Computed values

compound & system & method & remark & (+1/-1) charge transition level above the VBM of GaAs [eV] \\
\hline
V_As+2F defect near the interface of Al$_2$O$_3$ on GaAs(001) with an Ga-terminated surface & 1.7 Å into the GaAs from interface 1, its upper cation-terminated (001) face against Al$_2$O$_3$ & TASK & one site in one model; the same calculation in HSE06 missed its lab check & 0.65 \\